{"compound": "NO/RuAl(110), clean surface", "system": "coverage 1.00 per nm², intact", "method": "vdW-DF2", "remark": "the same calculation in r2SCAN+rVV10 missed its lab check; at best metastable, as a reacted form is lower in r2SCAN+rVV10", "adsorbate binding energy Eb (more negative = stronger binding) [eV]": -2.36}
{"compound": "diamond cubic Si", "space_group": "Fd-3m", "system": "Y on Si's site, in its lowest form at each charge", "method": "DFT-HSE06", "remark": "a doubtful electronic state", "ε(+1/0) − E_VBM at ΔV/V = -1.5% (hydrostatic) [eV]": 0.258, "ε(+1/0) − E_VBM at ΔV/V = +1.5% (hydrostatic) [eV]": 0.252, "ε(+1/0) − E_VBM at -2% (001) biaxial strain, lowest-energy orientation [eV]": 0.177, "ε(+1/0) − E_VBM at +2% (001) biaxial strain, lowest-energy orientation [eV]": 0.143, "Fermi level above EV at which the stable charge state changes between +1 and 0, for the lowest-energy defect orientation at -1% strain under uniaxial stress along [110] [eV]": 0.182, "Fermi level above EV at which the stable charge state changes between +1 and 0, for the lowest-energy defect orientation at +1% strain under uniaxial stress along [110] [eV]": 0.239}
{"compound": "amorphous In-Ga-Zn oxide (In:Ga:Zn = 2:2:1)", "system": "O atom (bonded to 4 In; 3.77 Å from the defect) at interstitial H (charge -1; as H on metal; nearest metals In at 1.9 Å, In at 2.0 Å, In at 2.2 Å, Zn at 2.9 Å and Ga at 3.2 Å)", "method": "LAK on r2SCAN geometries", "remark": "such values missed their lab check; a learned potential made the glass; usually not the lowest form at this charge", "oxygen-17 quadrupolar coupling C_Q [MHz]": -1.90}
{"compound": "H₂O on the clean bixbyite Y₂O₃(111) surface", "system": "coverage 0.52 per nm², reacted: split into OH (on Y) and H (on O), 1 O-H bond opened", "method": "RPBE-D3//r2SCAN+rVV10", "remark": "other products may be lower", "reactive adsorption energy relative to the gas-phase molecule (negative = exothermic) [eV]": -2.10}
{"compound": "the reaction SiCl3* → SiCl2* + Cl* on Si-terminated C54-TiSi2(111)", "method": "rev-vdW-DF2", "remark": "this method missed its lab check", "energy barrier for the surface reaction from the adsorbed initial state [eV]": 0.19}
{"compound": "amorphous indium gallium zinc oxide with an atomic ratio of In:Ga:Zn = 4:1:1", "system": "O atom (bonded to 3 In; to 3 In and 1 Zn without the defect; 1.48 Å from the defect) at interstitial H (charge +1; as a hydroxyl; nearest metals Zn at 2.3 Å, In at 2.6 Å, Ga at 2.7 Å, In at 2.7 Å and In at 2.9 Å)", "method": "DFT-r2SCAN", "remark": "such values missed their lab check; a learned potential made the glass; includes a lasting rearrangement of the glass; the sign means little, as η is near 1", "oxygen-17 quadrupolar coupling C_Q [MHz]": 3.85, "η (EFG)": 0.90}
{"compound": "amorphous indium gallium zinc oxide with an atomic ratio of In:Ga:Zn = 1:2:1", "system": "O atom (bonded to 3 Ga at 1.88 to 1.90 Å), defect-free, quenched sample 4", "method": "r2SCAN with semicore states", "remark": "such values missed their lab check; a learned potential made the glass", "oxygen-17 quadrupolar coupling C_Q [MHz]": 4.59}
{"compound": "perovskite SrTiO₃ with 2 substitutional Nb_Ti and 1 V_Sr in 8 formula units", "system": "lowest arrangement found, stress-free, space group P2", "method": "r2SCAN+rVV10", "remark": "not checked against measurements", "O contribution to the valence band maximum": 0.98, "normalised weight w_Ti at the conduction band edge": 0.66, "normalised weight w_Nb at the conduction band edge": 0.28}
{"compound": "bond scission of adsorbed CH₂C(O)CHC(CH₂)O that gives CH₂C(O)CHC(CH)O* and H* on molybdenum (111)", "method": "harmonic transition-state theory on RPBE//rev-vdW-DF2", "log10 of the forward rate constant in s⁻¹ at 200 °C": 3.9, "log10 of the forward rate constant in s⁻¹ at 300 °C": 5.5, "log10 of the forward rate constant in s⁻¹ at 400 °C": 6.7, "lg(k_rev/s⁻¹) at 300 °C, site-normalised, unit coverages": 4.7}
{"compound": "EtNH2 adsorbed on bare NiSi(010), in the setting Pnma, whose b is the shortest axis", "system": "coverage 0.89 per nm², intact", "method": "rev-vdW-DF2", "remark": "the thin slab distorts; the surface is metastable, as it has a lower form", "shortest N-Si bond length between adsorbate and surface [Å]": 1.96}
{"compound": "the reaction HCO* → CO* + H* on Rh(111)", "method": "rev-vdW-DF2", "remark": "not checked against measurements", "reaction energy at infinite separation of the adsorbed species [eV]": -1.08}
{"compound": "orthorhombic YPt₂Si", "space_group": "Pnma", "system": "r2SCAN structure, axes c < b < a", "method": "LAK + Boltzmann transport with a constant mean free path", "remark": "the same calculation in r2SCAN missed its lab check", "normal Hall coefficient at 295 K (low field along a, negative for n-type conduction) [×10⁻¹⁰ m³/C]": -3.49, "weak-field ordinary Hall coefficient at 295 K with the magnetic field along the b axis [×10⁻¹⁰ m³/C]": -6.47, "low-field ordinary Hall coefficient RH at 295 K for B ∥ c [×10⁻¹⁰ m³/C]": -4.02, "directionally averaged low-field Hall coefficient R0 at T = 295 K [×10⁻¹⁰ m³/C]": -4.66}
{"compound": "YF₃(010)", "system": "reaction Y(Me2amd)* + F* + H(Me2amd)(g) → Y(Me2amd)2* + HF(g) (Me2amd = N,N'-dimethylacetamidinate) at a top Y atom (originally bonded to 8 F), 1.66 nm² cell", "method": "ωB97M-V//r2SCAN+rVV10", "remark": "not checked against measurements; a state may be metastable", "energy of reaction for ligand uptake [eV]": 0.66}
{"compound": "indium gallium oxide (amorphous, 3 In per 1 Ga)", "system": "In atom (bonded to 5 O and 1 H; to 6 O without the defect; 2.01 Å from the defect) at an O vacancy holding one H (charge +1; as H on metal; the missing O was bonded to 1 In and 2 Ga; nearest metals Ga at 1.7 Å, In at 2.2 Å, Ga at 2.4 Å, Ga at 2.7 Å and Ga at 3.5 Å)", "method": "HSE06 on r2SCAN geometries", "remark": "such values missed their lab check, which had only other elements; a learned potential made the glass", "C_Q (e²qQ/h) of ¹¹⁵In [MHz]": 143}
{"compound": "gallium zinc oxide (amorphous, 1 Ga per 1 Zn)", "system": "Zn atom (with a share of the trapped electrons; neighbours O at 2.00, 2.09 and 2.10 Å; nearest metal Zn at 2.50 Å; 4.71 Å from the defect) at interstitial H (charge -1; as a hydroxyl; nearest metals Ga at 2.3 Å, Zn at 2.5 Å, Zn at 2.8 Å, Zn at 2.9 Å and Zn at 3.0 Å)", "method": "LAK ΔSCF on r2SCAN geometries", "remark": "not checked against measurements; a learned potential made the glass; metals trap two of the electrons, and in HSE06 such forms are almost never as stable as charge +1; includes a lasting rearrangement of the glass; without the cell's charged background, about 0.2 eV higher per unit of positive charge", "XPS chemical shift ΔEb of the Zn 2p level relative to its mean in the defect-free film [eV]": 0.05}
{"compound": "Pd_3 cluster on the clean Ti-terminated TiN(111) surface", "system": "lowest form found, unreacted with the surface", "method": "r2SCAN+rVV10", "remark": "this method missed its lab check; the program warned about an electronic state; the slab's magnetism may be an artefact; this method wrongly makes the bulk metal magnetic", "energy per atom relative to the bulk metal [eV]": -0.69}
{"compound": "RuCp2 adsorbed on Ru(0001) precovered with 5.0 O per nm²", "system": "1.59 nm² cell", "method": "rev-vdW-DF2", "minimum adsorbate–surface C–Ru distance [Å]": 2.52, "longest Ru-C bond length in the adsorbate [Å]": 2.20, "maximum C-C bond length within the adsorbate [Å]": 1.47}
{"compound": "a-InGaZnO₄ at a low density of 4.75 g/cm³", "system": "O atom (bonded to 1 In, 1 Ga and 1 Zn; 2.97 Å from the defect) at an O vacancy (charge +2; the missing O was bonded to 1 In and 1 Ga; nearest metals In at 2.4 Å, Ga at 2.5 Å, In at 3.0 Å, Ga at 3.3 Å and Zn at 3.3 Å)", "method": "LAK on r2SCAN geometries", "remark": "such values missed their lab check; a learned potential made the glass; includes a lasting rearrangement of the glass; the sign means little, as η is near 1", "oxygen-17 quadrupolar coupling C_Q [MHz]": 3.92}
{"compound": "zinc-blende GaSb", "space_group": "F-43m", "system": "As on Ga's site", "method": "DD-RSH-CAM", "remark": "an unsure finite-size correction", "zero-phonon line energy E_ZPL for capture of an electron by the defect with charge +1 [eV]": 0.60}
{"compound": "cubic Al", "space_group": "Fm3̄m", "system": "diffusion of interstitial nitrogen, under 1 bar of N2, as if the solution stayed dilute and no compound formed", "method": "RPBE + harmonic transition-state theory on rescaled r2SCAN geometries and vibrations", "remark": "the same calculation in r2SCAN missed its lab check on diffusivities; beyond the dilute limit, so only a formal value", "log10 P (permeability in atoms/m/s, T = 100 °C)": 10.7, "log10 P (permeability in atoms/m/s, T = 400 °C)": 14.2}
{"compound": "amorphous indium gallium zinc oxide with an atomic ratio of In:Ga:Zn = 5:1:3", "system": "In atom (bonded to 6 O; 3.91 Å from the defect) at an O vacancy holding one H (charge -1; as H on metal; the missing O was bonded to 2 In, 1 Ga and 1 Zn; nearest metals Ga at 2.0 Å, In at 2.2 Å, In at 2.2 Å, Zn at 2.3 Å and In at 3.4 Å)", "method": "DFT-r2SCAN", "remark": "such values missed their lab check, which had only other elements; a learned potential made the glass; it may ionize in a larger cell; metals trap two of the electrons, and in HSE06 such forms are almost never as stable as charge +1", "C_Q (e²qQ/h) of ¹¹⁵In [MHz]": -87, "η (EFG)": 0.05}
{"compound": "gas-phase reaction between ZnCl₂ and SiF₂ yielding the insertion product Zn(SiClF₂)Cl", "method": "r2SCAN-D4//ωB97X-D3(BJ)", "enthalpy change of the reaction at 298 K [kJ/mol]": -159.9}
{"compound": "thermal ALD of Al3Ti on Al-terminated Al3Ti(110) from Ti(N(CH3)2)2Cl2, then Al(CH3)3, then H2", "system": "doses: 10 Pa for 2 s then 100 Pa for 10 s then 100 Pa for 10 s, with 5 s purges", "method": "a mean-field microkinetic model on r2SCAN+rVV10//rev-vdW-DF2 (worse than guessing on published processes)", "remark": "this model missed its lab check; growth from the precursor alone may be false; the model has no sink for the precursor's carbon, so any that stays limits growth; saturation is unsure, as dense layers rebuild the surface; the cycles deposit an excess of the co-reactant's metal, off the film's composition, with solid AlN favoured; the co-reactant alone keeps depositing its own metal; the precursor alone deposits more if its residues can form a compound", "net GPC (Al, 400 °C) [atoms/nm²]": 58, "net GPC (Ti, 400 °C) [atoms/nm²]": 1.0}
{"compound": "bond scission of adsorbed CF₄ that gives CF₃* and F* on iridium (211)", "method": "rev-vdW-DF2", "remark": "not checked against measurements", "reaction energy at infinite separation of the adsorbed species [eV]": -0.96}